Simulation summary

## Mo at the Σ9 (114)[1-10] symmetric tilt grain boundary in fcc Rh, sitting substitutionally on Rh positions, solute excess counted as 3.26 solute atoms per nm²
PBEsol + Landauer transport results
remark: the same calculation in r2SCAN missed its lab check on pure metals' clean boundaries; may not be converged
solute contribution to the specific grain boundary resistance: 0.075 fΩ m²
resistance–area product (RA): 0.494 fΩ m²
mean probability of electron backscattering at the interface: 53.8 %
Landauer–Büttiker conductance per unit area: 1.088 ×10¹⁵ S/m²

## clean (2×2)-reconstructed InN(0001) with indium adatoms, reaction N2H4(g) → N2H3* + H* (dissociative adsorption; N2H3 goes to the In rest atom and H to the In adatom) at an adatom and the nearest rest atom (bare In and bare In), 1.30 nm² simulation cell
transition-state theory on RPBE//r2SCAN+rVV10 results
remark: r2SCAN+rVV10 missed its lab check on barriers; its electronic state is in doubt
log10(rate/s⁻¹) per free site from the gas at 1 Torr, 400 °C: -1.6
log10(rate/s⁻¹) per free site from the gas at 1 Torr, 550 °C: -1.0
log10(rate/s⁻¹) per free site from the gas at 1 Torr, 700 °C: -0.6